## W4AlC3 (P63/mmc)
PET-OMAD-S (machine-learned potential) results
bulk elastic modulus: 242 GPa

## O6Pb2TiZr (Pmm2)
r2SCAN results
heat of formation: -2.7 eV per atom

## P6Ta5 (P63/mcm), (10-10) in-plane biaxial strain of +2.25%
rev-vdW-DF2 results
near-Fermi-level density of states (DOS, window half-width ≈ 0.4 eV): 0.425 states/eV per atom

## AlAsBN (Pmc21)
PBEsol results
D_calc: 4.248 g cm⁻³
⟨d_NN⟩: 1.802 Å
lattice parameter along the a axis: 3.329 Å
b lattice parameter: 5.889 Å
unit cell dimension c: 5.053 Å
As-site bond length averaged over the 2 nearest neighbours: 2.140 Å